According to HSEsol, a (100)-oriented surface of Ta$_2$Ni$_3$ (#129) (7.8 Å slab) (remark: doubtful: it includes the strain energy of another functional's geometry) has a surface energy γ of 3.38 J/m2. According to r2SCAN, a (110)-oriented surface of Sc$_2$IrPt (#123) (9.1 Å slab) has a surface energy γ of 1.58 J/m2. At the PBEsol level, a (100)-oriented surface of CaRhP (#109) (8.2 Å slab) shows a surface energy γ of 1.24 J/m2. At the TPSS level, a (010)-oriented surface of BaMg$_2$S$_3$ (#71) (12.9 Å slab) (remark: doubtful: it includes the strain energy of another functional's geometry) shows a surface energy γ of 0.42 J/m2. According to HSE06, the (110) surface of ZrPbO4 (I41md) (4.9 Å film) has a surface energy γ of 1.04 J/m2. At the GAM level, a (001)-oriented surface of VF$_3$ (vanadium(III) fluoride) (#62) (7.8 Å slab) (remark: doubtful: it includes the strain energy of another functional's geometry) shows a surface energy γ of 0.69 J/m2. At the EAM (force field) level, a (110)-oriented surface of Ti$_4$TaFe$_5$ (#123) (8.3 Å slab) shows a surface energy γ of 1.91 J/m2. According to r2SCAN, a (010)-oriented surface of TiTaAl$_2$C$_4$ (#12) (7.7 Å slab) has a surface energy γ of 2.88 J/m2. According to HSE06, a (100)-oriented surface of α-tungsten diphosphide (11.1 Å slab) (remark: doubtful: it includes the strain energy of another functional's geometry) has a surface energy γ of 1.81 J/m2. According to PBEsol, the (110) surface of Zr2NbBi (P4/mmm) (12.9 Å film) has a surface energy γ of 1.36 J/m2. According to LDA, a (11-20)-oriented surface of Ca$_2$MgO$_3$ (#164) (9.7 Å slab) (remark: doubtful: it includes the strain energy of another functional's geometry) has a surface energy γ of 1.86 J/m2. According to r2SCAN, a (010)-oriented surface of KAsF$_6$ (potassium hexafluoroarsenate) (#12) (11.5 Å slab) has a surface energy γ of 0.09 J/m2. At the PET-OMAD-S (machine-learned potential) level, a (10-10)-oriented surface of Cu$_5$Al (#189) (7.6 Å slab) shows a surface energy γ of 1.85 J/m2. At the HSE06 level, the (0001) surface of Au2Bi3 (P63/mmc) (20.0 Å film) (remark: doubtful: it includes the strain energy of another functional's geometry) shows a surface energy γ of 0.51 J/m2. According to MACE-MPA-0 (machine-learned potential), a (110)-oriented surface of Ca$_4$AuSnN$_2$ (#38) (4.3 Å slab) has a surface energy γ of 0.74 J/m2. According to r2SCAN+D3(BJ), a (010)-oriented surface of Cu$_2$HgSiS$_3$Se (#8) (3.9 Å slab) has a surface energy γ of 0.60 J/m2. According to PET-OMat-S (machine-learned potential), a (001)-oriented surface of CsAuTeSe$_2$ (#15) (3.6 Å slab) has a surface energy γ of 0.08 J/m2. According to HSE06, the (11-20) surface of Pb3Sn2Se4Te (R3m) (8.6 Å film) has a surface energy γ of 0.18 J/m2. According to PBEsol, a (110)-oriented surface of Nb$_5$Mo$_4$Ru (#123) (4.5 Å slab) has a surface energy γ of 2.78 J/m2. At the MACE-MPA-0 (machine-learned potential) level, a (110)-oriented surface of Li$_2$O (lithia) (#225) (11.3 Å slab) shows a surface energy γ of 0.87 J/m2. At the PET-OMat-S (machine-learned potential) level, a (110)-oriented surface of CrB-type YGe (11.8 Å slab) shows a surface energy γ of 1.30 J/m2. At the r2SCAN+rVV10 level, a (110)-oriented surface of Y$_2$NiF$_8$ (#12) (11.0 Å slab) shows a surface energy γ of 1.26 J/m2. According to PBEsol, a (001)-oriented surface of Ba$_2$NbN$_3$ (#15) (13.1 Å slab) has a surface energy γ of 0.69 J/m2. According to PET-MAD-S 1.6 (machine-learned potential), a (010)-oriented surface of Ti$_2$Te$_3$ (#12) (5.6 Å slab) has a surface energy γ of 0.74 J/m2. According to MACE-MPA-0 (machine-learned potential), the (11-20) surface of La2Zr3Zn2 (R3m) (5.1 Å film) has a surface energy γ of 0.90 J/m2. At the PET-OMat-S (machine-learned potential) level, a (001)-oriented surface of Ca$_3$CrN$_3$ (#63) (5.0 Å slab) shows a surface energy γ of 0.55 J/m2. According to HSE06, a (11-20)-oriented surface of LaAuGe (#187) (6.6 Å slab) (remark: doubtful: it includes the strain energy of another functional's geometry) has a surface energy γ of 1.16 J/m2. According to SCAN, a (100)-oriented surface of HfTiB$_4$ (#119) (6.4 Å slab) (remark: doubtful: it includes the strain energy of another functional's geometry) has a surface energy γ of 3.83 J/m2. At the HSE06 level, a (110)-oriented surface of Cd$_2$SSe (#122) (6.3 Å slab) shows a surface energy γ of 0.38 J/m2. According to r2SCAN+SOC, the (100) surface of BaPtGe3 (I4mm) (4.6 Å film) (remark: doubtful: it includes the strain energy of another functional's geometry) has a surface energy γ of 0.76 J/m2. At the PBEsol level, the (110) surface of TiPt2CuAl2 (P2/m) (3.8 Å film) shows a surface energy γ of 1.37 J/m2. According to PET-OMat-S (machine-learned potential), the (100) surface of orthorhombic ZnSnN2 (Pna21) (8.8 Å film) has a surface energy γ of 1.34 J/m2.